First-principles data

PBEsol on HSE06 geometries predicts that Cu on Zn's site in wurtzite ZnO (space group P63mc) (charge +1, spin 1, about C1 symmetry, nucleus: Zn with 4 O at 1.95 to 2.04 Å, 3.27 Å from the atom with the most spin) (remark: the isotropic part lacks core polarization) has an isotropic hyperfine coupling constant of ⁶⁷Zn of -2.97 MHz and a ⁶⁷Zn anisotropic hyperfine constant b (A∥ = a + 2b) of -0.67 MHz.
PBEsol on HSE06 geometries gives Zn on Ga's site next to interstitial H in InGaZnO4 (space group P2/m) (Ga and Zn ordered in rows, charge +1, spin 1/2, about C1 symmetry, nucleus: Zn with 5 O at 1.93 to 2.17 Å, part of the defect, 2.06 Å from the atom with the most spin) (remark: the isotropic part lacks core polarization) an isotropic hyperfine coupling constant of ⁶⁷Zn of -9.25 MHz and a ⁶⁷Zn anisotropic hyperfine constant b (A∥ = a + 2b) of -1.03 MHz.